First-principles data

Si-site P (P_Si) in Cu2HgSiTe2Se2 (C2, no. 5) (under the most favorable growth conditions for the defect) was studied in r2SCAN+rVV10 with HSE06 band edges, where its formation energy with Fermi level at valence band top (charge +1) equals 0.96 eV, its formation energy with Fermi level at valence band top (charge 0) equals 1.68 eV and its formation energy with Fermi level at valence band top (charge -1) equals 2.53 eV.
Within r2SCAN+rVV10 with HSE06 band edges, Te vacancy in GaAlTe2 (P-6m2) (site 2i at 2/3 1/3 0.14, in the growth that favours it most) (remark: further charges may be stable) is found to have a formation energy with Fermi level at valence band top (charge 0) of 1.94 eV and a formation energy with Fermi level at valence band top (charge -1) of 2.51 eV.
Na-site Mg (Mg_Na) in KNaS (Pnma, no. 62) (under the most favorable growth conditions for the defect) was studied in r2SCAN with HSE06 band edges, where its formation energy with Fermi level at valence band top (charge +1) equals -2.33 eV and its formation energy with Fermi level at valence band top (charge 0) equals 1.21 eV.
P-site Si (Si_P) in Cd2GeP4 (Pnma, no. 62) (4c position, (x, y, z) = (0.1, 0.25, 0.42), growth chemical potentials minimizing the defect's E_form) was studied in r2SCAN with HSE06 band edges, where its formation energy with Fermi level at valence band top (charge 0) equals 1.55 eV and its formation energy with Fermi level at valence band top (charge -1) equals 1.59 eV.